Compound, System, Functional, Remark, Result
layered hexagonal (held flat) Al0.75Sc0.25N with Ca on 12.5% of the cation sites and compensating vacancies on 4.17% of the N sites, "stress-free, one quasi-random Al30Sc12Ca6N46 cell", r2SCAN+rVV10, an electronic state is unsure, volume per cation site 22.76 Å³; c/a ratio 1.240
wurtzite AlN with Er on 25% of the cation sites, "stress-free, one quasi-random Al36Er12N48 cell, lowest unconstrained path found for polarization reversal in 48 formula units", r2SCAN+rVV10, 4f levels left out, volume per cation site (at the transition state) 24.24 Å³; c/a ratio (at the transition state) 1.585; calculated band gap (at the transition state) 3.1 eV
polar o-ZrO2 with 3.12% of the cations replaced by Mg and 1.56% of the O sites left vacant as compensation, "(001) film at +1% biaxial strain, one quasi-random Zr31MgO63 cell", r2SCAN+rVV10, -, volume per cation site 34.37 Å³; mean polar displacement of the anions from their fluorite sites 0.262 Å; mean in-plane stress (positive if tensile) 4.1 GPa
Pbcn-phase HfO2 with Ce substituting 6.25% of the cations, "clamped to the polar phase's (001) plane at -2% biaxial strain, in its own lowest orientation, one quasi-random Hf30Ce2O64 cell", r2SCAN+rVV10, -, volume per cation site 36.40 Å³; mean in-plane stress (positive if tensile) -2.8 GPa